| Crystal | Case | Theory | Remark | Result |
|---|---|---|---|---|
| aqueous oxidation of the Si-As bond of SiH2(OH)-AsH2 (a cluster model of arsenic-doped silicon) by peracetic acid | 3 further explicit waters, etchant at 1 mol/L, multistep oxidation | LC-ωPBE-D3(BJ)/SMD//B3LYP-D4 | this method missed its lab check; B3LYP-D4 and ωB97M-V disagree, so the saddle may be misplaced | largest free energy barrier at 25 °C measured from the reactants or any preceding minimum 110.7 kJ/mol; log10 of the Eyring rate constant per bond (s⁻¹) at 25 °C and 1 M etchant -6.6 |
| NH₂/NH-terminated β-Si₃N₄(0001) (6.0 NH₂/nm², 6.0 NH/nm²) | etch step (*N)2(*NH)SiBr + HF(g) → (*N)2(*NH)SiF + HBr(g) (HF replacing Br), 1.50 nm² cell | transition-state theory on RPBE//r2SCAN+rVV10 | r2SCAN+rVV10 missed its lab check on barriers | log10 of the elementary-step rate per free surface site in s⁻¹ from the gas at p = 1 Torr and T = 250 °C -5.3; log10 of the elementary-step rate per free surface site in s⁻¹ from the gas at p = 1 Torr and T = 600 °C -1.7; base-10 logarithm of the first-order rate constant in s⁻¹ for reaction of the adsorbed reactant at 25 °C -8.8; base-10 logarithm of the first-order rate constant in s⁻¹ for reaction of the adsorbed reactant at 250 °C 0.8; base-10 logarithm of the first-order rate constant in s⁻¹ for reaction of the adsorbed reactant at 600 °C 6.0 |
| gas-phase reaction RuCpEt(CO)2 + H2 → RuCpH(CO)2 + C2H6 | - | CCSD(T)//PBE0-D3(BJ) | not checked against measurements | ΔH_rxn at 298 K -75.0 kJ/mol |
| gas-phase reaction Te(iPr)Cl → TeCl + iPr | - | CCSD(T)//PBE0-D3(BJ) | spin-orbit coupling is treated only roughly | BDE at 298 K 214.9 kJ/mol |
| alpha-quartz SiO₂ | Hᵢ-S_O, charge -1 | r2SCAN | - | QTAIM charge of a single Si atom 3.5 Å away from the defect centre 3.08 e; O Bader charge (mean of 2 atoms, 3.5 Å from defect centre) -1.62 e; QTAIM charge of a single O atom 4.0 Å away from the defect centre -1.62 e; QTAIM charge of a single Si atom 4.1 Å away from the defect centre 3.23 e; QTAIM charge of a single O atom 4.2 Å away from the defect centre -1.62 e; QTAIM charge of a single O atom 4.5 Å away from the defect centre -1.62 e |
| gaseous Bi(OH)⁻ | doublet, anion of: hydroxobismuth | ωB97X-D3(BJ) | - | energy of zero-point vibrations 0.322 eV |
| CH₃CH(CH₃)O* on Cu(111) | - | r2SCAN+rVV10//rev-vdW-DF2 | the same calculation in rev-vdW-DF2 missed its lab check | formation energy referenced to gas-phase CH₄, H₂O and H₂ 1.60 eV |
| gas-phase reaction NbCl4(NCO) → NbCl4 + NCO | - | r2SCAN-D4//PBE0-D3(BJ) | not checked against measurements | BDE at 298 K 320.1 kJ/mol |